Simulation summary

With vdW-DF-cx, we obtain for GaRu$_2$V in P4$_2$/mmc (remark: doubtful: it includes the strain energy of another functional's geometry) an energy per atom referenced to the Fm$\bar{3}$m atomic arrangement of 52.83 meV per atom.

Calculations on WUN$_4$ in P4/mmm (+0.5% biaxial strain in the (001) plane) with HSE12 yield an electronic DOS in a window of about ±0.2 eV centered on the Fermi energy of 0.089 states/eV per atom, a strain energy per atom of 1.295 meV per atom and a mean in-plane stress σ$_∥$ (positive = tensile) of 3.894 GPa.

With PET-OMat-S (machine-learned potential), we obtain for In$_2$Ir$_2$Rh$_4$BC in I4/mmm a formation enthalpy of -0.18 eV/atom.

With HSE06, we obtain for ordered TiGa$_{0.5}$Al$_{1.5}$ in R$\bar{3}$m (on the lattice of Hf2GaAl3) an elastic stiffness constant C$_{44}$ of 77.11 GPa, a ν$_H$ of 0.147, an aggregate compressional wave velocity V$_P$ of 6.804 km/s, an aggregate shear-wave velocity V$_S$ of 4.378 km/s and an elastic-constant Debye temperature T$_D$ of 556.3 K.

With GAM, we obtain for Y2AsSb in R-3m a formation enthalpy of -0.76 eV/atom.

With MACE-MPA-0 (machine-learned potential), we obtain for Pt$_4$Co in I4/mmm (+0.8% biaxial strain in the (001) plane) an average volume per atom of 15.0 A^3/atom.

Calculations on CuAgAl2Te4 in P1 (+3% biaxial strain in the (001) plane) with PBEsol yield an average volume per atom of 29.5 A^3/atom.

Calculations on CdPb$_2$SSe$_2$ in I4mm (-1.6% biaxial strain in the (001) plane) with LDA yield an electronic DOS in a window of about ±0.2 eV centered on the Fermi energy of 0.069 states/eV per atom.

With OFR2, we obtain for PdPt$_2$Se$_6$ in P$\bar{3}$1c an electronic DOS in a window of about ±0.4 eV centered on the Fermi energy of 0.325 states/eV per atom.

With r2SCAN, we obtain for Sc4Co2PdZn in R-3m (spins alternating (0001) planes) a magnetic moment per atom of 0.00 μB/atom.

With r2SCAN, we obtain for NbKO$_3$ in P4mm (+3.6% shear strain between [110] and [001]) a theoretical minimum direct energy gap of 3.346 eV.

With HSE06, we obtain for CoNi2Ag3Pt6 in Pm an electronic DOS in a window of about ±0.4 eV centered on the Fermi energy of 0.352 states/eV per atom, a spin polarisation in the vicinity of the Fermi level of -19.25 % and a maximum site-projected spin moment of 2.502 Bohr magnetons.